When the second transition state for Sc–O bond breaking in Sc2O3 wet etching by aqueous HF with H3O⁺ (cluster model ScCl2(H2O)-OSc(OH)2(H2O)) (3 further explicit waters, etchant at 1 mol/L, its parts already together, a path on which the metal first binds the new group; at this point: Sc-O breaks) is calculated with ωB97M-V/SMD//B3LYP-D4, the Sc-O Wiberg bond order (bond to the leaving group) is 0.10, the intrinsic atomic orbital charge on the central Sc is 1.22 e and the intrinsic atomic orbital charge on the leaving O is -0.83 e.